| formula | symmetry | case | theory | remark | result |
|---|---|---|---|---|---|
| bcc molybdenum | - | boron diffusing interstitially, path: the lowest for long-range travel | DFT (PBEsol) | this method missed its lab check | migration barrier at a hydrostatic volume change of -1.5% 1.263 eV; migration barrier at a hydrostatic volume change of +1.5% 1.237 eV; migration barrier at -2% biaxial strain in the (110) plane in the most favourable orientation 1.132 eV; migration barrier at +2% biaxial strain in the (110) plane in the most favourable orientation 1.277 eV; migration barrier at -1% strain under uniaxial stress along [100] in the most favourable orientation 1.174 eV; migration barrier at +1% strain under uniaxial stress along [100] in the most favourable orientation 1.307 eV |
| amorphous multicomponent oxide with In, Ga and Zn cations in a mole ratio of 5:1:3 | - | O atom (bonded to 4 In; 3.02 Å from the defect) at interstitial H (charge +1; as a hydroxyl; nearest metals Zn at 2.3 Å, In at 2.6 Å, In at 2.7 Å, In at 2.7 Å and Zn at 3.0 Å) | DFT (r2SCAN) | such values missed their lab check; a learned potential made the glass | quadrupole coupling C_Q of ¹⁷O 1.97 MHz; field-gradient asymmetry η 0.82 |
| gas-phase reaction AlH2(iPr-amd) → AlH(CH3CH(CH3)NC(CH2)NCH(CH3)CH3) + H2 | - | iPr-amd: N,N'-diisopropylacetamidinate | rev-vdW-DF2//PBE0-D3(BJ) | the same calculation in ωB97M-V missed its lab check on main-group barriers | activation enthalpy at 298 K (one step) 185.6 kJ/mol |
| regular Si-O bond near the interface of SiO2 on Si0.75Ge0.25(001) strained to Si | - | 0.8 Å into the amorphous SiO2 from interface 1, total charge 0, reaction: Si-O + H2 → Si-H + H-O | HISS + transition-state theory with a kT/h prefactor | one path at one site in one model; not checked against measurements | log10 of the zero-point-corrected forward rate per second (at 125 °C) -28.6; log10 of the zero-point-corrected forward rate per second (at 400 °C) -11.4; log10 of the zero-point-corrected reverse rate per second (at 125 °C) 4.3; log10 of the zero-point-corrected reverse rate per second (at 400 °C) 8.0 |
| cleavage of the Mo–O bond by aqueous Cl⁻ in the MoO₂(OH)-OMoO₂OH cluster model of MoO₃ | - | 3 further explicit waters, etchant at 1 mol/L, a path on which the metal first binds the new group | ωB97M-V/C-PCM//B3LYP-D4 | this method missed its lab check; the change with temperature is unreliable; the metal has fewer neighbors than in many solids, so may react far more easily than its film; the metal may hold too few waters; ωB97M-V's barriers on metals are below measured ones; forms with a further bridge, which can be much lower, were left out | log10 of the Eyring rate per bond in s⁻¹ (80 °C, 1 mol/L of etchant) 7.9 |
| Nb(N(CH₃)₂)5 → Nb(N(CH₃)₂)4 + N(CH₃)₂ (all species adsorbed, NbSi₂(101̄2), Si termination) | - | - | harmonic transition-state theory on optB88-vdW//rev-vdW-DF2 | the same calculation in rev-vdW-DF2 missed its lab check on barriers; an earlier saddle may be higher | log10 of the forward rate constant in s⁻¹ (200 °C) 6.6; log10 of the forward rate constant in s⁻¹ (300 °C) 7.2; log10 of the forward rate constant in s⁻¹ (400 °C) 7.7; log10 of the backward rate constant in s⁻¹ (300 °C, per site at unit coverages) -7.5; log10 of the reaction probability per collision from the gas (300 °C) -1.3 |
| α-cristobalite SiO₂(101) with 4.9 single Si-OH groups per nm² | - | reaction O-H* + Si2H6 → O-SiH3* + SiH4 (first ligand exchange), 1.63 nm² cell | r²SCAN+rVV10 | not checked against measurements | adsorption energy before reaction (negative if bound) -0.34 eV; reaction energy (from the separated reactants to the separated products) -1.01 eV; reaction energy (from the separated reactants to the adsorbed products, before desorption) -1.24 eV; desorption energy of the gaseous product 0.23 eV |
| hydroxylated β-Ga₂O₃(010) surface with 5.8 terminal and 5.8 bridging OH groups per nm² | - | S atom (in C2H5S; bonded to C, and to Ga of the surface; accepting an H bond from O) of the adsorbed product of the step OH* + EtSH → SEt* + H2O, coverage 0.73 per nm² | r²SCAN on r²SCAN+rVV10 geometries | the product may have lower forms | Bader charge of S (ground state) -0.51 e; Bader charge of S (with the core hole, counting its charge) -0.28 e; adsorbate's gain of Bader electrons with the core hole (which overstates the charge transfer) 0.36 |
| amorphous In-Ga-Zn oxide (In:Ga:Zn = 5:1:6) | - | O atom (neighbours Zn at 1.89 Å (which has 4 O), Zn at 1.91 Å (4 O), Zn at 2.07 Å (3 O), In at 2.21 Å (7 O); 2.88 Å from the defect) at an O vacancy (charge 0; the missing O was bonded to 1 In and 3 Zn; nearest metals In at 1.5 Å, Zn at 1.5 Å, Zn at 2.4 Å, Zn at 2.9 Å and In at 3.5 Å), 1 eV broadening, energy scale calibrated to ZnO's measured peak | r²SCAN with a full core hole | such values missed their lab check; a learned potential made the glass; it may ionize in a larger cell | onset of the O K-edge absorption (where the cross-section reaches 0.25 Mb) 532.17 eV; centroid of the O K-edge absorption (over 528 to 548 eV) 538.81 eV; peak energy of the O K-edge absorption (1st of 4 peaks) 534.0 eV; peak energy of the O K-edge absorption (2nd of 4 peaks) 539.1 eV; peak energy of the O K-edge absorption (3rd of 4 peaks) 544.4 eV; peak energy of the O K-edge absorption (4th of 4 peaks) 546.5 eV |
| gas-phase dissociative electron attachment e⁻ + AcOtBu → (CH3)3COCO + CH3⁻ | - | parent molecule: tert-butyl acetate | B2GP-PLYP-D3(BJ)//ωB97X-D3(BJ) | not checked against measurements | thermochemical threshold energy at 0 K 3.87 eV |
| decomposition of adsorbed SiH₃OC(CH₃)(CHC(CH₃)(O)) to adsorbed SiH₂OC(CH₃)(CHC(CH₃)(O)) and an adsorbed hydrogen atom on the silicon-terminated (011) surface of RhSi in the MnP structure (indexed with b < a < c) | - | - | harmonic transition-state theory on rev-vdW-DF2 | this method missed its lab check on barriers; the saddle is mainly another motion than the bond's breaking | log10 of the backward rate constant in s⁻¹ (300 °C, per site at unit coverages) -0.5; log10 of the reaction probability per collision from the gas (300 °C) 0.0 |
| β-Si3N4 | P63/m | P on Si's site next to P on Si's site, in its lowest form at each charge | hybrid DFT (HSE06) | not checked against measurements | relaxation volume (charge 0) -1.5 Å³; slope of the formation energy with tensile biaxial strain in the (001) plane (charge 0) -88 meV/%; slope of the formation energy with tensile strain under uniaxial stress along [100] (charge 0, minimum over orientations) -52 meV/%; slope of the formation energy with tensile strain under uniaxial stress along [100] (charge 0, maximum over orientations) 13 meV/% |